- tetragonal CuNa3Cl4 (space group I-42m, No. 121): PBEsol bulk modulus B_0 23 GPa
- Mg2Y3Al (space group P-3m1): PET-OMAD-S (machine-learned potential) bulk modulus B_0 47 GPa
- tetragonal Al2PtNb (space group P4/mmm, No. 123): PET-OMAD-S (machine-learned potential) bulk modulus B_0 161 GPa
- antiperovskite InY3C: PET-OMAD-S (machine-learned potential) bulk modulus B_0 79 GPa
- rhombohedral SnAl2CaO6 (space group R3, No. 146): PBEsol bulk modulus B_0 168 GPa
- tetragonal AlScSi (space group I4_1md, No. 109): SevenNet-l3i5 (machine-learned potential) bulk modulus B_0 95 GPa
- cubic CuCa2Si (space group Fm-3m, No. 225): HSE06 bulk modulus B_0 47 GPa
- monoclinic GaTaSeCl4 (space group C2, No. 5): rVV10 bulk modulus B_0 19 GPa
- rhombohedral BiGaZn2O6 (space group R3, No. 146): SevenNet-0 (machine-learned potential) bulk modulus B_0 151 GPa
- cubic AuNiTe (space group F-43m, No. 216): MACE-MPA-0 (machine-learned potential) bulk modulus B_0 87 GPa
- orthorhombic PtMo (space group Pmma, No. 51): PBEsol bulk modulus B_0 307 GPa
- LaScNi2Al4 (space group Amm2): PBEsol bulk modulus B_0 90 GPa
- cubic TlVF3 (space group Pm-3m, No. 221): SevenNet-0 (machine-learned potential) bulk modulus B_0 59 GPa
- Pt2B (space group P4/mmm): PBEsol bulk modulus B_0 281 GPa
- rhombohedral ordered MgSe0.5Te0.5 (space group R-3m, No. 166): PET-OMat-S (machine-learned potential) bulk modulus B_0 53 GPa
- monoclinic KSbO2 (space group C2/c, No. 15): PBEsol bulk modulus B_0 30 GPa